Computed values

Crystal; Symmetry; Method; Remark; B_0 [GPa]
CaPt3PdB; No. 191; DFT (PBEsol); -; 173
CuSn2GaO4; C2/m; DFT (PBEsol); -; 70
LaMn2SiN; No. 63; PET-OMat-S (machine-learned potential); not the ground state; 146
Ba3ZnHgP4; No. 8; PET-OMAD-S (machine-learned potential); -; 46
Sr2RhAuN; No. 123; r2SCAN meta-GGA; -; 75
YMn3Al3GaO12; R-3; r2SCAN meta-GGA; not the ground state; 229
Ba3WO6; R-3; PET-MAD-S 1.6+D3(BJ) (machine-learned potential); -; 94
Rb2CaSn; No. 63; PET-OMAD-S (machine-learned potential); -; 9